When Mg4 Si1 Te6 (space group Cc) is calculated with r²SCAN + spin-orbit coupling, the spin-orbit-induced spin splitting in the valence band is 5 meV, the spin-splitting parameter α of the valence band is 0.14 eV Å, the conduction band spin-splitting energy is 0.00 meV and the spin-splitting strength α in the conduction band is 0.08 eV Å.
We ran r²SCAN + spin-orbit coupling on Ag2 O9 Ti4 (space group C2/m) and found that its spin-orbit-induced spin splitting in the valence band is 0.00 meV, its spin-splitting parameter α of the valence band is 0.00 eV Å, its conduction band spin-splitting energy is 0.00 meV and its spin-splitting strength α in the conduction band is 0.00 eV Å.
When Br4 K2 Pd1 (space group P4/mmm) is calculated with r²SCAN + spin-orbit coupling, the spin-orbit-induced spin splitting in the valence band is 0.00 meV, the spin-splitting parameter α of the valence band is 0.00 eV Å, the conduction band spin-splitting energy is 0.00 meV and the spin-splitting strength α in the conduction band is 0.00 eV Å.
When Ag3 F3 Mo1 O3 (space group R3) is calculated with r²SCAN + spin-orbit coupling, the spin-orbit-induced spin splitting in the valence band is 82 meV and the conduction band spin-splitting energy is 0.00 meV.
When TiP2S6 (space group R3) is calculated with r²SCAN + spin-orbit coupling, the spin-orbit-induced spin splitting in the valence band is 9 meV and the conduction band spin-splitting energy is 14 meV.
We ran r²SCAN + spin-orbit coupling on Ag6 F8 Hg1 (space group R-3) and found that its spin-orbit-induced spin splitting in the valence band is 0.00 meV, its spin-splitting parameter α of the valence band is 0.00 eV Å, its conduction band spin-splitting energy is 0.00 meV and its spin-splitting strength α in the conduction band is 0.00 eV Å.
When Pd3 Rb2 Se4 (space group Fddd) is calculated with r²SCAN + spin-orbit coupling, the spin-orbit-induced spin splitting in the valence band is 0.00 meV, the spin-splitting parameter α of the valence band is 0.00 eV Å, the conduction band spin-splitting energy is 0.00 meV and the spin-splitting strength α in the conduction band is 0.00 eV Å.
When Cl6 Li1 Na1 Zn2 (space group C2/c) is calculated with r²SCAN + spin-orbit coupling, the spin-orbit-induced spin splitting in the valence band is 0.00 meV, the spin-splitting parameter α of the valence band is 0.00 eV Å, the conduction band spin-splitting energy is 0.00 meV and the spin-splitting strength α in the conduction band is 0.00 eV Å.
We ran r²SCAN + spin-orbit coupling on Cs3 F8 K3 Mg1 (space group R-3m) and found that its spin-orbit-induced spin splitting in the valence band is 0.00 meV, its spin-splitting parameter α of the valence band is 0.00 eV Å, its conduction band spin-splitting energy is 0.00 meV and its spin-splitting strength α in the conduction band is 0.00 eV Å.
When C30H22N2O2S4 (space group P-1) is calculated with r²SCAN + spin-orbit coupling, the spin-orbit-induced spin splitting in the valence band is 0.00 meV, the spin-splitting parameter α of the valence band is 0.00 eV Å, the conduction band spin-splitting energy is 0.00 meV and the spin-splitting strength α in the conduction band is 0.00 eV Å.
When C12H13N5O2 (space group P-1) is calculated with r²SCAN + spin-orbit coupling, the spin-orbit-induced spin splitting in the valence band is 0.00 meV, the spin-splitting parameter α of the valence band is 0.00 eV Å, the conduction band spin-splitting energy is 0.00 meV and the spin-splitting strength α in the conduction band is 0.00 eV Å.
When Ni1 Pt1 Sb2 Sc2 (space group Pm) is calculated with r²SCAN + spin-orbit coupling, the spin-orbit-induced spin splitting in the valence band is 0.00 meV, the conduction band spin-splitting energy is 8 meV and the spin-splitting strength α in the conduction band is 0.14 eV Å.
We ran r²SCAN + spin-orbit coupling on Ga1 Nb1 Pt1 (space group F-43m) and found that its spin-orbit-induced spin splitting in the valence band is 0.00 meV, its spin-splitting parameter α of the valence band is 0.09 eV Å, its conduction band spin-splitting energy is 0.00 meV and its spin-splitting strength α in the conduction band is 0.19 eV Å.
When CaZrO3 (space group Cmcm) is calculated with r²SCAN + spin-orbit coupling, the spin-orbit-induced spin splitting in the valence band is 0.00 meV, the spin-splitting parameter α of the valence band is 0.00 eV Å, the conduction band spin-splitting energy is 0.00 meV and the spin-splitting strength α in the conduction band is 0.00 eV Å.
When o-HfO2 (space group Pca2_1) is calculated with r²SCAN + spin-orbit coupling, the spin-orbit-induced spin splitting in the valence band is 1 meV, the spin-splitting parameter α of the valence band is 0.07 eV Å and the conduction band spin-splitting energy is 88 meV.
We ran r²SCAN + spin-orbit coupling on O5 Ti1 U1 (space group C2/c) and found that its spin-orbit-induced spin splitting in the valence band is 0.00 meV, its spin-splitting parameter α of the valence band is 0.00 eV Å, its conduction band spin-splitting energy is 0.00 meV and its spin-splitting strength α in the conduction band is 0.00 eV Å.